First-principles data

When Pb2GeSi3C3Sn3 (Cm) is calculated with LDA (remark: doubtful: the cell and its end members may not have kept one structure), the mixing energy relative to GeSiCSn and PbSiCSn in the Cm structure is 50 meV atom⁻¹.